First-principles data

crystal & case & method & remark & log10 of the relative uptake rate on Ru(0001) versus SiO₂ at 150 °C & log10 of the relative uptake rate on Ru(0001) versus SiO₂ at 250 °C & log10 of the relative uptake rate on Ru(0001) versus SiO₂ at 350 °C \\
\hline
bare ruthenium(0001) versus amorphous SiO₂, OH coverage 4.1 nm⁻² & initial uptake of AlCl3 after the inhibitor aniline (100 Pa; a full layer wherever it stays), at 10 Pa precursor & transition-state theory on r²SCAN+rVV10 (no better than guessing on published processes) & this method missed its lab check on sticking probabilities; first steps on ideal surfaces, not a film's selectivity; one patch of a glass that a learned potential made; the reference surface relaxed to a lower form; the slab has a lower form; this approach missed its lab check on selectivity; uptake on Ru(0001) may be too high; uptake on SiO2 may be too high & 0.0 & 0.0 & 0.0 \\